DFT results

formula & space group & method & E$_{ST}$ (electron) [eV] & self-trapped electron level depth [eV] \\
\hline
V$_{2}$O$_{5}$ & Fdd2 & r²SCAN & 0.27 & 0.79 \\